PdAgLa$_{2}$O$_{6}$ (P-1, triclinic) | r²SCAN shifted to the HSE06 gap | static refractive index n(0) 2.86 | high-frequency dielectric constant ε$_{∞}$ 8.18 | optical constant n at 589 nm 3.34 | double refraction at long wavelengths 0.324 | Δn(589 nm) 1.016 | absorption threshold for vertical transitions at α = 1 μm⁻¹ 1.40 eV
xenotime TbPO$_{4}$ | r2SCAN meta-GGA | electric field gradient V$_{zz}$ at P -0.91 ×10²¹ V/m² | (V$_{xx}$ − V$_{yy}$)/V$_{zz}$ at the P site 0.00 | electric field gradient V$_{zz}$ at O 8.99 ×10²¹ V/m² | (V$_{xx}$ − V$_{yy}$)/V$_{zz}$ at the O site 0.13 | magnitude of the O quadrupole coupling constant 5.57 MHz | O NQR frequency ν$_{NQR}$ (highest line) 1.66 MHz
Zr10Ga6N (P-31m) | r2SCAN meta-GGA | shear modulus μ 60.9 GPa | Young's modulus (Y) 157 GPa | lateral contraction ratio ν 0.28 | mass per unit volume 6.91 g/cc | bulk modulus −V(∂P/∂V) 118 GPa | universal anisotropy factor A$_{U}$ 0.41
AuSCl (P-1, triclinic) | r²SCAN+rVV10 shifted to the HSE06 gap | static refractive index n(0) 2.85 | high-frequency dielectric constant ε$_{∞}$ 8.14 | optical constant n at 589 nm 2.86 | double refraction at long wavelengths 1.060 | Δn(589 nm) 0.687 | absorption threshold for vertical transitions at α = 1 μm⁻¹ 1.32 eV
GaNaFr$_{2}$Cl$_{6}$ (Fm-3m, cubic) | HSE06 hybrid DFT | calculated lowest direct bandgap 4.23 eV | calculated band gap in the presence of spin-orbit coupling 4.20 eV | calculated smallest direct gap including spin–orbit coupling (SOC) 4.20 eV
TcOCl$_{2}$ (Immm, orthorhombic) | r²SCAN+rVV10 | calculated E$_{g}$ 0.00 eV
Pd$_{2}$Mg$_{2}$Y$_{3}$ (Cmmm, orthorhombic) | r2SCAN meta-GGA | average partial charge on yttrium by Bader partitioning 1.32 e | average partial charge on magnesium by Bader partitioning -0.25 e | average partial charge on palladium by Bader partitioning -1.73 e
LaPdZn (Pnma) | r2SCAN meta-GGA | Fermi-level density of states 0.75 per eV per atom